NaLaGeO$_{4}$ (space group P4/nmm) (in the NaLaHfO$_{4}$ lattice) was studied in DFT (r2SCAN) (remark: doubtful: two programs disagree under PBEsol), where its calculated energy gap equals 1.5 eV.